First-principles data

HSEsol run on GeSi₃ [P3m1, no. 156], P-on-Si substitution (site 8 of 9), 1 in 27 (remark: doubtful) finished: total magnetization of the cell = 0.500 μB, maximum atom-resolved spin moment = 0.019 μB
PBEsol run on silver bifluoride [R3̄m, no. 166], neutral vacant F site, 52-atom cell finished: total magnetization of the cell = 1 μB, maximum atom-resolved spin moment = 0.207 μB
mBJ run on tetragonal lanthanum vanadate, N-on-O substitution, 12.5% N finished: total magnetization of the cell = 1 μB, maximum atom-resolved spin moment = 0.590 μB
r²SCAN+D4 run on Ga5InN6 [P3m1], neutral N vacancy (site 5 of 6), 48-atom cell (remark: doubtful) finished: total magnetization of the cell = 0.500 μB, maximum atom-resolved spin moment = 0.016 μB
mBJ run on Mg₂SnSiN₄ [I4̄, no. 82], O-on-N substitution, 1 in 16 finished: total magnetization of the cell = 1 μB, maximum atom-resolved spin moment = 0.304 μB
r2SCAN run on β-RuP4 [P-1], neutral Ru-on-P antisite (site 1 of 6), 30-atom cell finished: total magnetization of the cell = 1 μB, maximum atom-resolved spin moment = 0.474 μB
r2SCAN run on ScAlSb2 [R3m], Zr substituting for Sc, 1 in 7 (remark: doubtful) finished: total magnetization of the cell = 0.250 μB, maximum atom-resolved spin moment = 0.066 μB
PBE run on ScAlN₂ [C2/m, no. 12], neutral vacant Sc site, under +1% of biaxial strain in the (11-20) plane ({110} on the underlying cubic axes), 36-atom cell (remark: doubtful) finished: total magnetization of the cell = 0.256 μB, maximum atom-resolved spin moment = 0.021 μB
BLYP run on SnSiO₄ [P2₁, no. 4], N-on-O substitution (site 1 of 4), 1 in 16 finished: total magnetization of the cell = 1 μB, maximum atom-resolved spin moment = 0.781 μB
AM05 run on alpha-gallium oxide [R3̄c, no. 167], Zn-on-Ga substitution, 1 in 16 finished: total magnetization of the cell = 0.998 μB, maximum atom-resolved spin moment = 0.102 μB
r2SCAN run on MgZnSn2O6 [R3], Bi substituting for Sn (site 2 of 2), 1 in 8 finished: total magnetization of the cell = 1 μB, maximum atom-resolved spin moment = 0.170 μB
PBEsol run on Sc₂ZnSiO₆ [P2₁/c, no. 14], neutral Si on the Zn site, 40-atom cell finished: total magnetization of the cell = 1.999 μB, maximum atom-resolved spin moment = 0.236 μB
PBEsol run on SiGe₅N₈ [Pm, no. 6], Bi-on-Ge substitution (site 5 of 5), 1 in 10 (remark: doubtful) finished: total magnetization of the cell = 0.485 μB, maximum atom-resolved spin moment = 0.085 μB
r2SCAN run on Ba₂H₆CoO₆ [P2₁/c, no. 14], neutral vacant H site (site 1 of 3), 30-atom cell finished: total magnetization of the cell = 5 μB, maximum atom-resolved spin moment = 2.541 μB
PBE run on rocksalt rubidium iodide [Fm3̄m, no. 225], Te-on-I substitution, 1 in 16 finished: total magnetization of the cell = 1 μB
optB86b-vdW run on orthorhombic vanadium pentoxide [Pmmn, no. 59], Sn-on-vanadium substitution, 25% Sn (remark: doubtful: the moment doesn't fit the electron count, so bands are partly filled on this k-mesh) finished: total magnetization of the cell = 0.843 μB, maximum atom-resolved spin moment = 0.409 μB